Cl/Ge(001)-(2×1), Cl-covered everywhere but the reaction site, reaction C2H4(g) → C2H4* (addition to dangling bonds; one C atom bonds to each site) at the two atoms of one dimer (bare Ge and bare Ge), surface supercell of 2.56 nm²; rev-vdW-DF2//r²SCAN+rVV10 (remark: not checked against measurements); adsorption energy before reaction, E(adsorbed) − E(separated): -0.96 eV; energy of reaction, from isolated reactants to product: -1.32 eV
O-precovered W(110) (0.5 ML, 3-fold hollows, 2×1 overlayer), reaction H2S → SH* + H* (dissociative adsorption), surface supercell of 1.13 nm²; RPBE//r²SCAN+rVV10 (remark: not checked against measurements); adsorption energy before reaction, E(adsorbed) − E(separated): -0.08 eV; energy of reaction, from isolated reactants to product: -1.10 eV; product energy referenced to the separated reactants, at the energetically preferred site found: -1.17 eV
α-cristobalite SiO2(101) with 4.9 single silanols per nm², reaction Mg-O-H* + AlMe3 → Mg-O-AlMe2* + CH4 (next cycle's ligand exchange; following O-H* + MgCp2 → O-Mg(C5H5)* + CpH and then O-Mg(C5H5)* + H2O → O-Mg(OH)* + CpH; the grafted Mg is bonded to two O and one OH of the surface), 1.63 nm² cell; r²SCAN+rVV10 (remark: not checked against measurements; includes a rearrangement of the surface; other bonds change too; the reference surface relaxed to a lower form; the starting fragment isn't quite the equation's; the surface rearranged as it relaxed); E(pre-reaction complex) − E(surface) − E(gas-phase reactant): -1.56 eV
chlorinated (110) face of rutile-phase TiO2 carrying 2.6 terminally bound and 2.6 bridge-bonded chlorine atoms per nm², etch step *TiCl + HF(g) → *TiCl-F + H (on 1 O) (HF splitting its H-F bond), cell area 1.15 nm²; RPBE//r²SCAN+rVV10 (remark: not checked against measurements; includes the strain of a crowded layer; sensitive to the slab's thickness); E_ads of the reactant prior to reaction (more negative = stronger binding): -0.23 eV
hydroxylated α-phase Al2O3(0001) at 15.3 bridging OH per nm², reaction O-H* + BEt3 → O-BEt2* + C2H6 (first ligand exchange), simulation cell of area 1.37 nm²; r²SCAN+rVV10 (remark: not checked against measurements); E(pre-reaction complex) − E(surface) − E(gas-phase reactant): -0.80 eV; E(separated products) − E(separated reactants) at the best site found: -1.31 eV
β-Si3N4(0001) with 6.0 NH2 and 6.0 NH per nm², reaction N-H* + P(NMe2)3 → N-P(NMe2)2* + HNMe2 (first ligand exchange), 1.50 nm² cell; HSE06-D3(BJ)//r²SCAN+rVV10 (remark: not checked against measurements); E(pre-reaction complex) − E(surface) − E(gas-phase reactant): -0.70 eV; net energy change from isolated reactants to isolated products: -0.58 eV; ΔE (separated reactants → adsorbed products, before desorption): -1.01 eV; ΔE for desorption of the volatile product: 0.42 eV
I-terminated Si(100)-(2×1) (one I per dimer atom), etch step (*Si)2(*SiI)SiI + NH3(g) → (*Si)2(*SiI)Si(NH2) + HI(g) (NH3 replacing I), in-plane cell area of 1.18 nm²; HSE06-D3(BJ)//r²SCAN+rVV10 (remark: not checked against measurements; includes the strain of a crowded layer); E_ads = E(surface + reactant) − E(surface) − E(reactant): -0.16 eV; net energy change from isolated reactants to isolated products: 0.48 eV; energy of the adsorbed products relative to the separated reactants: 0.14 eV; energy required to desorb the volatile reaction product: 0.35 eV
otherwise clean GaAs(001)-c(4×4)α, reaction PH3(g) + Cl* → PH2* + HCl(g) (exchange with a surface group; the molecule's H atom bonds to the surface group's Cl atom, and the rest of the molecule stays on the surface) at a surface Ga atom, a neighbouring As bears H, the dimer is the middle one of its block, 1.28 nm² cell; RPBE//r²SCAN+rVV10 (remark: not checked against measurements); adsorption energy before reaction, E(adsorbed) − E(separated): -0.29 eV; E(separated products) − E(separated reactants): 0.63 eV; reaction energy ΔE, separated reactants → adsorbed products (before desorption): 1.18 eV
H-precovered InN(0001), reaction AlCH3(g) + H* → AlH(CH3)* (insertion in a surface bond) at a surface In atom, θ(H) = 3/4, in-plane cell area 1.30 nm²; RPBE//r²SCAN+rVV10 (remark: not checked against measurements; a carrier lies partly on the slab's underside); adsorption energy before reaction, E(adsorbed) − E(separated): -1.52 eV; energy of reaction, from isolated reactants to product: -1.74 eV
hydroxylated monoclinic HfO2 (-111) with terminal OH, bridging OH and H2O densities of 2.3, 2.3 and 2.3 nm⁻² respectively, reaction O-H* + GaMe3 → O-GaMe2* + CH4 (first ligand exchange), surface supercell of 1.31 nm²; ωB97M-V//r²SCAN+rVV10 (remark: not checked against measurements; other bonds change too); adsorption energy before reaction, E(adsorbed) − E(separated): -1.07 eV
adsorbate-free InP(110), reaction NH3 → NH2* + H* (dissociative adsorption), surface supercell of 1.47 nm²; rev-vdW-DF2//r²SCAN+rVV10 (remark: not checked against measurements); adsorption energy before reaction, E(adsorbed) − E(separated): -1.11 eV; energy of reaction, from isolated reactants to product: 0.52 eV; product energy referenced to the separated reactants, at the energetically preferred site found: -0.07 eV
4H-SiC(000-1) surface terminated by one F on every topmost C atom, etch step (*Si)3CF + F(g) → (*Si)2CF2 + *Si• (F• breaking the C-Si back bond, from the C side), cell area 0.98 nm²; RPBE//r²SCAN+rVV10 (remark: not checked against measurements; on the hexagonally stacked one of this polytype's two terraces); E_ads of the reactant prior to reaction (more negative = stronger binding): -0.12 eV
bare NiAl(110), etch step CHF3(g) → CHF (on 1 Ni) + 2 F (each on 1 Al) (CHF3 breaking its C-F bond), 0.92 nm² cell; RPBE//r²SCAN+rVV10 (remark: not checked against measurements); E_ads of the reactant prior to reaction (more negative = stronger binding): 0.07 eV; reaction energy referenced to the separated reactants: -0.60 eV
OH-covered a-InGaZnO4 with 6.9 OH sites per nm², reaction OH* + HCOOH → O2CH* + H2O (surface group's replacement), simulation cell of area 1.16 nm²; RPBE//r²SCAN+rVV10 (remark: not checked against measurements; a more strongly bound state lies off this path; one patch of a glass that a learned potential made; the gas binds more strongly elsewhere, from where a barrier would be higher); E(pre-reaction complex) − E(surface) − E(gas-phase reactant): -0.41 eV
hydroxylated monoclinic ZrO2(001), with 7.5 bridging OH per nm², reaction O-Ta(NMe2)4* + H2O → O-Ta(NMe2)3(OH)* + HNMe2 (co-reactant's ligand exchange; following O-H* + Ta(NMe2)5 → O-Ta(NMe2)4* + HNMe2; the grafted Ta is bonded to two O of the surface), simulation cell of area 1.07 nm²; HSE06-D3(BJ)//r²SCAN+rVV10 (remark: not checked against measurements); E(pre-reaction complex) − E(surface) − E(gas-phase reactant): -0.64 eV; net energy change from isolated reactants to isolated products: -0.68 eV; E(separated products) − E(separated reactants) at the best site found: -1.39 eV
clean GaN(000-1) 2x2, Ga adatom model, reaction SiH2Cl2(g) → SiH2Cl* + Cl* (dissociative adsorption; SiH2Cl goes to the N rest atom and Cl to the Ga adatom) at an adatom and the nearest rest atom (bare Ga and bare N), surface supercell of 1.05 nm²; RPBE//r²SCAN+rVV10 (remark: not checked against measurements); adsorption energy before reaction, E(adsorbed) − E(separated): 0.02 eV; energy of reaction, from isolated reactants to product: -2.37 eV
bixbyite-structure In2O3(111) surface hydroxylated with 3.4 bridge-bonded OH per nm², reaction O-H* + SnCl4 → O-SnCl3* + HCl (first ligand exchange), surface supercell of 1.78 nm²; r²SCAN+rVV10 (remark: not checked against measurements); adsorption energy before reaction, E(adsorbed) − E(separated): -1.96 eV; E(separated products) − E(separated reactants): -0.45 eV; energy of the separated products relative to the separated reactants, at the best site found: -0.66 eV; reaction energy ΔE, separated reactants → adsorbed products (before desorption): -0.90 eV; energy cost of desorbing the gaseous product from the surface: 0.44 eV
non-crystalline HfOF2, ligand transfer F* + SiCl2(CH3)2 → Cl* + SiFCl(CH3)2, which hands Cl to a top Hf atom (originally bonded to 6 F), cell area 1.39 nm²; ωB97M-V//r²SCAN+rVV10 (remark: not checked against measurements; one site of one small amorphous model); E_ads of the reactant prior to reaction (more negative = stronger binding): -0.90 eV; energy of reaction between the separated reactants and the separated products: -0.20 eV; reaction energy before product desorption, relative to the separated reactants: -0.79 eV; desorption energy of the gaseous reaction product: 0.58 eV
(2×1)-reconstructed Si0.5Ge0.5(100) surface with each dimer atom terminated by one chlorine atom, etch step (*Si)2GeCl2 + HCl(g) → (*Si)GeCl3 + *SiH (HCl breaking the Ge-Si back bond; once the site has reacted with 1 HCl), reacting Ge: initial d(Ge-Cl) = 2.17, 2.19 Å, d(Ge-Si) = 2.41, 2.43 Å, 2.43 Å bond broken, 1.22 nm² supercell; HSE06-D3(BJ)//r²SCAN+rVV10 with a ωB97M-V cluster correction (remark: not checked against measurements; includes the strain of a crowded layer; one random arrangement of the alloy); E_ads = E(surface + reactant) − E(surface) − E(reactant): -0.19 eV; ΔE_rxn from isolated reactants to product: -0.38 eV
LaF3 (0001) surface, ligand transfer F* + CF3COOH → CF3COO* + HF, which hands CF3COO to a top La atom (originally bonded to 9 F), cell area 1.33 nm²; r²SCAN+rVV10 (remark: not checked against measurements); E_ads of the reactant prior to reaction (more negative = stronger binding): -1.15 eV; energy of reaction between the separated reactants and the separated products: -0.27 eV; reaction energy before product desorption, relative to the separated reactants: -0.99 eV; desorption energy of the gaseous reaction product: 0.72 eV